| compound | method | remark | result |
|---|---|---|---|
| Hf-substituted Al3Ti(110) (Al-terminated, one Al → Hf, site depth 4.0 Å) | rev-vdW-DF2 | - | Hf z-coordinate relative to the top atoms of the clean slab (positive towards vacuum) -3.92 angstrom; off-center displacement of Hf 0.04 angstrom; shortest Hf–Ti distance 2.80 angstrom; shortest Hf–Al distance 2.88 angstrom; Bader charge on Hf 0.30 e; Δr_max (host atoms) 0.21 angstrom |
| Cu(110) with one Cu atom 1.2 Å below the surface replaced by Hf | rev-vdW-DF2 | - | Hf z-coordinate relative to the top atoms of the clean slab (positive towards vacuum) -0.93 angstrom; off-center displacement of Hf 0.23 angstrom; shortest Hf–Cu distance 2.59 angstrom; Bader charge on Hf 1.36 e; Δr_max (host atoms) 0.26 angstrom |
| Pd(100) with one Pd atom 3.9 Å below the surface replaced by Hf | rev-vdW-DF2 | - | Hf z-coordinate relative to the top atoms of the clean slab (positive towards vacuum) -3.85 angstrom; off-center displacement of Hf 0.03 angstrom; shortest Hf–Pd distance 2.75 angstrom; Bader charge on Hf 1.69 e; Δr_max (host atoms) 0.08 angstrom |
| Hf in place of one Ta atom 1.2 Å below the Si-terminated TaSi2(10-12) surface | rev-vdW-DF2 | - | Hf z-coordinate relative to the top atoms of the clean slab (positive towards vacuum) -1.03 angstrom; off-center displacement of Hf 0.19 angstrom; shortest Hf–Si distance 2.65 angstrom; shortest Hf–Ta distance 3.22 angstrom; Bader charge on Hf 1.26 e; Δr_max (host atoms) 0.18 angstrom |
| W(110) with one W atom 2.2 Å below the surface replaced by Hf | rev-vdW-DF2 | - | Hf z-coordinate relative to the top atoms of the clean slab (positive towards vacuum) -2.16 angstrom; off-center displacement of Hf 0.00 angstrom; shortest Hf–W distance 2.76 angstrom; Bader charge on Hf 1.10 e; Δr_max (host atoms) 0.08 angstrom |
| Hf substituting for one Ta atom at a depth of 1.3 Å in Al-terminated Al3Ta(110) | rev-vdW-DF2 | - | Hf z-coordinate relative to the top atoms of the clean slab (positive towards vacuum) -1.15 angstrom; off-center displacement of Hf 0.11 angstrom; shortest Hf–Al distance 2.74 angstrom; Bader charge on Hf 0.62 e; Δr_max (host atoms) 0.07 angstrom |
| substitutional Hf at the Si site 2.1 Å below the Ru/Si-terminated CsCl-type RuSi(110) surface | rev-vdW-DF2 | - | Hf z-coordinate relative to the top atoms of the clean slab (positive towards vacuum) -2.07 angstrom; off-center displacement of Hf 0.04 angstrom; shortest Hf–Ru distance 2.57 angstrom; shortest Hf–Si distance 2.92 angstrom; Bader charge on Hf 1.46 e; Δr_max (host atoms) 0.18 angstrom |
| single Hf_Si defect in the first atomic layer of Co/Si-terminated CoSi(100) | rev-vdW-DF2 | - | Hf z-coordinate relative to the top atoms of the clean slab (positive towards vacuum) 0.39 angstrom; off-center displacement of Hf 0.40 angstrom; shortest Hf–Co distance 2.51 angstrom; shortest Hf–Si distance 2.76 angstrom; Bader charge on Hf 1.23 e; Δr_max (host atoms) 0.11 angstrom |
| Hf in place of one Mo atom 4.0 Å below the stepped Mo(321) surface | rev-vdW-DF2 | - | Hf z-coordinate relative to the top atoms of the clean slab (positive towards vacuum) -3.99 angstrom; off-center displacement of Hf 0.02 angstrom; shortest Hf–Mo distance 2.76 angstrom; Bader charge on Hf 1.01 e; Δr_max (host atoms) 0.09 angstrom |
| Hf in place of one Si atom 4.5 Å below the Si-terminated CoSi2(111) surface | rev-vdW-DF2 | - | Hf z-coordinate relative to the top atoms of the clean slab (positive towards vacuum) -4.37 angstrom; off-center displacement of Hf 0.16 angstrom; shortest Hf–Co distance 2.46 angstrom; shortest Hf–Si distance 2.75 angstrom; Bader charge on Hf 1.38 e; Δr_max (host atoms) 0.42 angstrom |
| substitutional Hf at the Ir site 4.4 Å below the Al/Ir-terminated IrAl(110) surface | rev-vdW-DF2 | - | Hf z-coordinate relative to the top atoms of the clean slab (positive towards vacuum) -4.23 angstrom; off-center displacement of Hf 0.20 angstrom; shortest Hf–Ir distance 2.77 angstrom; shortest Hf–Al distance 2.77 angstrom; Bader charge on Hf 1.31 e; Δr_max (host atoms) 0.31 angstrom |
| Ir(100) with one Ir atom 1.8 Å below the surface replaced by Hf | rev-vdW-DF2 | the real surface reconstructs, unlike this one | Hf z-coordinate relative to the top atoms of the clean slab (positive towards vacuum) -1.76 angstrom; off-center displacement of Hf 0.06 angstrom; shortest Hf–Ir distance 2.66 angstrom; Bader charge on Hf 1.65 e; Δr_max (host atoms) 0.06 angstrom |